First-principles data

Crystal & Space group & System & Theory & Softest optical mode frequency at q = 0 (negative if unstable) [cm-1] \\
\hline
Al3InN4 & Pm-3m & -3% uniaxial strain along [110], other dimensions held & PET-OMat-S (machine-learned potential) & 140.8 \\
RuAl (ruthenium aluminide) & P213 & in the RuSi lattice & LDA & 127.2 \\